Simulation summary

Calculations on the (001) face of GaNaSb4 (No. 62) with r²SCAN+rVV10 (remark: may be polar) yield a surface energy σ of 0.55 J/m^2. With r²SCAN+rVV10, we obtain for the (110) face of trifluorosulfonium tetrafluoroborate (No. 198) (remark: perhaps lowered by a distortion) a surface energy σ of 0.15 J/m^2. With r2SCAN meta-GGA, we obtain for the (100) face of AsF2ORb (No. 19) a surface energy σ of 0.19 J/m^2. With r2SCAN meta-GGA, we obtain for the (10-2) face of LuSc5Te10Tl2 (No. 6) a surface energy σ of 0.28 J/m^2.